Computed values

CdLi6O24SbV5Zn5 [P1], neutral O vacancy, O-rich / GGA-PBEsol / energy of formation 1.6 eV
SrNiO3 [P63cm], neutral O vacancy, O-rich / r2SCAN+U / energy of formation 1.6 eV
Cs9Fe2K3O24W4 [P-3m1], neutral O vacancy, O-rich / r2SCAN+U / energy of formation 1.0 eV
Ba7Ge2S6 [Imm2], neutral S vacancy, S-rich / r²SCAN / energy of formation 4.2 eV
CdPtO3 [R-3], neutral O vacancy, O-rich / r²SCAN / energy of formation 2.7 eV
Al16Cu12NaO48Th2Tl [F23], neutral O vacancy, O-rich / r²SCAN / energy of formation 2.3 eV
Cu2Mg5Te16Zn10 [I-42m], neutral Zn vacancy, Zn-rich / r²SCAN / energy of formation 1.8 eV
NiO3Sc [P21/c], neutral O vacancy, O-rich / r²SCAN / energy of formation 2.7 eV
Ag5Cd4CuGa2In8Li4S24 [P-4], neutral Ag vacancy, Ag-rich / r²SCAN / energy of formation 1.3 eV
Cu2O11Te2W4 [Immm], neutral O vacancy, O-rich / r²SCAN / energy of formation 3.7 eV
GaPtSe [P21/c], neutral Ga vacancy, Ga-rich / r²SCAN / energy of formation 3.3 eV
AgBa2BiO6 [Fm-3m], neutral O vacancy, O-rich / r2SCAN+rVV10 / energy of formation 0.8 eV